DFT results

crystal	space group	system	method	result
4H-carborundum	P6$_3$mc, No. 186	interstitial hydrogen (H$_\text{i}$), 4H polytype, charge +1, Cs symmetry, atom: the defect's H, with 1 C as neighbours	DFT-r2SCAN	on-site force constant along the stiffest axis (all other atoms fixed) 26.3 eV/Å²; intermediate principal value of the onsite force-constant tensor Φ$_{ii}$ (all other atoms clamped) 2.65 eV/Å²; minimum principal value of the onsite force-constant tensor Φ$_{ii}$ (all other atoms clamped) 1.64 eV/Å²; harmonic zero-point energy difference (H minus D) 72 meV
diamond cubic Si	Fd-3m	interstitial B, charge +1, C3v symmetry, atom: the defect's B, with 5 Si as neighbours	DFT-r2SCAN	on-site force constant along the stiffest axis (all other atoms fixed) 18.5 eV/Å²; intermediate principal value of the onsite force-constant tensor Φ$_{ii}$ (all other atoms clamped) 6.36 eV/Å²; minimum principal value of the onsite force-constant tensor Φ$_{ii}$ (all other atoms clamped) 6.33 eV/Å²